DFT results

crystal  symmetry  case  theory  remark  result  experiment
TaMn  Pm-3m  -  DFT (PBEsol)  without LO-TO splitting  highest optical phonon frequency at Γ 228 1/cm  -
Ba5Sr3Au4  Cm  -  rVV10  doubtful: it includes the strain energy of another functional's geometry  E_form -0.6 eV atom⁻¹  -
Ca3N2  P-3m1  (10-10)-plane biaxial strain: +1.2%  SOGGA  -  strain-induced change in total energy 0.671 meV per atom; mean in-plane normal stress in the tension-positive convention 0.628 GPa  -
Mg2Pd3Sb  P-3m1  (0001)-plane biaxial strain: +1.2%  DFT (PBEsol)  -  DOS near EF (about ±0.2 eV) 0.346 states/eV per atom; mean in-plane normal stress in the tension-positive convention 2.576 GPa  -
WB2  Pmmn  -  r2SCAN+rVV10  -  DOS near EF (about ±0.2 eV) 0.149 states/eV per atom  -
anti-CdI2-type Ti2O  P-3m1  -  r2SCAN meta-GGA  -  lattice parameter along the a axis 2.953 Å; lattice constant c 4.809 Å; volumetric mass density 5.109 g/cm³; mean nearest-neighbour distance 2.139 Å  a = 2.959, c = 4.845 Å (hexagonal), density = 5 g/cm³ (hexagonal, X-ray density)
HfTiW  Imma  -  DFT (PBEsol)  -  B0 166 GPa  -
TiNiZnIn  F-43m  -  DFT (PBEsol)  -  frequency of the lowest Γ-point optical mode (negative values denote imaginary frequencies) 126.5 1/cm  -
PbScO2F  P21/m  -  r2SCAN meta-GGA  -  mean atomic volume 16 A^3/atom  -
Ag2O3  Fdd2  -1% biaxial strain in the (100) plane  HSE06 hybrid DFT  -  calculated electronic band gap 2.0 eV  -
Nb2V3Fe  R-3m  (0001)-plane biaxial strain: +1.5%  DFT (PBEsol)  -  frequency of the lowest Γ-point optical mode (negative values denote imaginary frequencies) 133.0 1/cm  -
CoRu3Pd4Si4  I-42m  -  r2SCAN meta-GGA  -  volumetric mass density 8.819 g/cm³; mean nearest-neighbour distance 2.361 Å; lattice parameter along the a axis 5.234 Å; lattice constant c 12.38 Å; average distance between Co and its 8 nearest neighbours 2.497 Å; average distance between Ru and its 8 nearest neighbours 2.509 Å  -
SrLaAg2Pb2  P-3m1  -  PET-MAD-S 1.6 (machine-learned potential)  -  frequency of the lowest Γ-point optical mode (negative values denote imaginary frequencies) -37.52 1/cm  -
lithium niobate-type ZnGeO3  -  -  HSE06 hybrid DFT  -  calculated electronic band gap 3.6 eV  -
Rb2PdAsP  P21/m  +1.2% biaxial strain in the (001) plane  DFT-LDA  -  calculated electronic band gap 0.9 eV  -
LaPt2Si2  I4/mmm  -  DFT (PBEsol)  -  ρλ along the c-axis 9.940 10⁻¹⁶ Ω m²  -
MgSnGe2O4  I4mm  -  r2SCAN+rVV10  -  volumetric mass density 4.870 g/cm³; mean nearest-neighbour distance 2.014 Å; lattice parameter along the a axis 5.215 Å; lattice constant c 8.833 Å; average distance between Sn and its 4 nearest neighbours 2.181 Å; average distance between Ge and its 4 nearest neighbours 2.068 Å  -
Au3NbTe4  P-43m  (110) plane strained biaxially by -3%, remaining dimensions unchanged  HSE06 hybrid DFT  -  calculated min. direct gap 1.711 eV  -
B3N2P  I-4m2  (110)-plane biaxial strain: -0.75%  HSE06 hybrid DFT  -  calculated electronic band gap 2.3 eV  -
Ca2AuAs  Fm-3m  -  HSE06 hybrid DFT  -  mean atomic volume 24 A^3/atom  -
Zr2NiIn  P4/mmm  -  r2SCAN meta-GGA  -  mean atomic volume 19 A^3/atom  -
Pd9Al2Sn  P-3m1  -  TM  doubtful: the cell and its end members may not have kept one structure  enthalpy of mixing ΔH_mix from the Pm-3m end members Pd3Sn and Pd3Al 12.25 meV per atom  -
In2B2N2SbAs  Cm  -  DFT (PBEsol)  -  frequency of the lowest Γ-point optical mode (negative values denote imaginary frequencies) 73.30 1/cm  -
Hf3PbO8  Immm  -  HSE06 hybrid DFT  -  mean atomic volume 13 A^3/atom  -
BaMn2Bi2  I4/mmm  -  HSE06 hybrid DFT  -  magnetic moment 0.0 Bohr magnetons per atom  -
Sc4Al3GaO12  P-1  -  r2SCAN meta-GGA  -  mean atomic volume 9 A^3/atom  -
Cu3AgIn  Cm  -  r2SCAN meta-GGA  -  shortest bond length from Cu to its first coordination sphere 2.526 Å; maximum distance from Cu to its first-shell neighbors 2.983 Å  -
C15 TaV2  Fd-3m  -3% strain along [110], no Poisson relaxation  PET-OMat-S (machine-learned potential)  -  strain-induced change in total energy 10.57 meV per atom; uniaxial stress (tension positive) -7.685 GPa  -
B2AsP  Cm  -  GFN1-xTB (tight binding)  -  enthalpy of mixing ΔH_mix from the P63mc end members BP and BAs 10.50 meV per atom  -
TiNb2Sb  Ama2  -  r2SCAN meta-GGA  doubtful  dimensionless electron–phonon coupling λel-ph 1.095; electronic mean free path at room temperature 1.162 nm  -
KBiNb2O6  P4mm  -  TPSS  doubtful: it includes the strain energy of another functional's geometry  E_form -2.1 eV atom⁻¹  -
TiHf2Nb3C3  R3  -  r2SCAN+SOC  -  DOS near EF (about ±0.2 eV) 0.950 states/eV per atom  -